Simulation summary

initially bare monoclinic HfO2(-111), then modified (O replaced by 2 F: 0.8 per nm²), recoil ejection of HfF from the surface, kick along the outward normal to the group HfF as a whole with ligands that it shared with its neighbours, which has 5 Hf-O, 1 Hf-F and 1 F-Hf bonds to the surface and whose Hf lies 1.23 Å below the highest atom, 1.31 nm² cell at 0 K, one trajectory after a recoil of 19.28 eV | r2SCAN molecular dynamics (remark: may be off, as the trajectory didn't conserve energy well) | force pulling the HfF back (at 13.57 fs): 6.39 eV/Å | force pulling the HfF back (at 24.88 fs): 7.07 eV/Å | force pulling the HfF back (at 39.9 fs): 6.79 eV/Å | force pulling the HfF back (at 56.87 fs): 6.96 eV/Å | force pulling the HfF back (at 79.72 fs): 6.02 eV/Å | force pulling the HfF back (at 109.13 fs): 3.64 eV/Å